Simulation summary

Bi2Sb2SeTe5, sheet, +3% uniaxial strain along a shortest lattice vector; DFT-PBEsol; strain energy: 4.647 meV per atom; uniaxial membrane stress (negative in compression): 1.636 N/m
ordered Sn0.5Si0.25Ge0.25O2 (space group P1), under biaxial strain of +1.6% in the (010) plane, other dimensions fixed; DFT (r2SCAN); strain energy: 1.620 meV per atom; mean in-plane normal stress in the tension-positive convention: 0.889 GPa
HfNbTi2O8 (space group Pmmm), biaxially strained by +1% in the (001) plane; SevenNet-0 (machine-learned potential); strain energy: 3.242 meV per atom; mean in-plane normal stress in the tension-positive convention: 4.393 GPa
cubic BaZrO3, [111] axis strained uniaxially by -1.2%; rigid-ion Morse (force field); strain energy: 1.443 meV per atom; uniaxial stress σ (positive in tension): -2.600 GPa
B3As2Sb (space group P3m1), [0001] axis strained uniaxially by -0.8%; MACE-MPA-0 (machine-learned potential); strain energy: 0.679 meV per atom; uniaxial stress σ (positive in tension): -1.747 GPa
Pb2GeS3 (space group P-3m1), biaxially strained by -1.2% in the (0001) plane; SevenNet-l3i5 (machine-learned potential); strain energy: 1.764 meV per atom; mean in-plane normal stress in the tension-positive convention: -0.952 GPa
Sc8InGaAl2N12 (space group P-1), under biaxial strain of -4.5% in the (001) plane, other dimensions fixed; DFT-PBE; strain energy: 80.11 meV per atom; mean in-plane normal stress in the tension-positive convention: -28.65 GPa
CoNi2Si6 (space group Immm), biaxially strained by -0.5% in the (001) plane; GFN1-xTB (tight binding); strain energy: 0.264 meV per atom; mean in-plane normal stress in the tension-positive convention: -0.793 GPa
ordered Sc0.6Al0.4N (space group R-3m), under biaxial strain of -4.5% in the (0001) plane, other dimensions fixed; DFT-PBE; strain energy: 80.27 meV per atom; mean in-plane normal stress in the tension-positive convention: -30.28 GPa
Al2NP (space group P3m1), biaxially strained by -1.5% in the (10-10) plane; DFT-PBE; strain energy: 5.186 meV per atom; mean in-plane normal stress in the tension-positive convention: -3.668 GPa
MgTiS3 (space group P1), +1.5% shear, axes [100] and [010]; DFT (r2SCAN); strain energy: 0.422 meV per atom; shear stress component: 0.431 GPa
Pb3SnTe4 (space group P4/mmm), biaxially strained by +2.4% in the (001) plane; AM05 (remark: doubtful); strain energy: 14.22 meV per atom
MgO, [110] axis strained uniaxially by +1.5%; rigid-ion Morse (force field); strain energy: 1.650 meV per atom; uniaxial stress σ (positive in tension): 3.661 GPa
Ba2PbSnO6 (space group P4/mmm), +0.5% uniaxial strain along [110]; DFT-PBEsol; strain energy: 0.204 meV per atom; uniaxial stress σ (positive in tension): 1.095 GPa
Cu6InBi (space group Pmm2), under biaxial strain of +3% in the (001) plane, other dimensions fixed; PET-MAD-S 1.6 (machine-learned potential); strain energy: 17.46 meV per atom; mean in-plane normal stress in the tension-positive convention: 5.851 GPa
TiN, [111] axis strained uniaxially by +1.5%; GFN1-xTB (tight binding); strain energy: 1.979 meV per atom; uniaxial stress σ (positive in tension): 3.917 GPa
Rb2PtCl4 (space group P4/mmm), [110] axis strained uniaxially by +1%; DFT-PBEsol; strain energy: 0.249 meV per atom; uniaxial stress σ (positive in tension): 0.198 GPa
Ti2MoPtSi4 (space group Pm), biaxially strained by +2% in the (001) plane; PET-OMAD-S (machine-learned potential); strain energy: 9.300 meV per atom; mean in-plane normal stress in the tension-positive convention: 4.795 GPa
CaLaPd4Ge4 (space group C2/m), +1.5% uniaxial strain along [010]; PET-OMat-S (machine-learned potential); strain energy: 1.075 meV per atom; uniaxial stress σ (positive in tension): 1.181 GPa
InN (space group F-43m), biaxially strained by -2.4% in the (001) plane; DFT-PBEsol; strain energy: 8.235 meV per atom; mean in-plane normal stress in the tension-positive convention: -3.502 GPa
NaCu3F7 (space group C2/c), -1.5% biaxial strain in the (010) plane; PET-OMat-S (machine-learned potential); strain energy: 2.355 meV per atom; mean in-plane normal stress in the tension-positive convention: -2.026 GPa
CaCdZn10 (space group P6/mmm), [11-20] axis strained uniaxially by +2.4%; DFT (r2SCAN) (remark: doubtful); strain energy: -0.570 meV per atom
Li2Zn3Te4 (space group P-43m), biaxially strained by +1.6% in the (111) plane; PET-MAD-S 1.6 (machine-learned potential); strain energy: 2.963 meV per atom; mean in-plane normal stress in the tension-positive convention: 1.098 GPa
BaPbZr2O6 (space group I4mm), -1.6% biaxial strain in the (001) plane; PET-OMAD-S (machine-learned potential); strain energy: 6.157 meV per atom; mean in-plane normal stress in the tension-positive convention: -4.171 GPa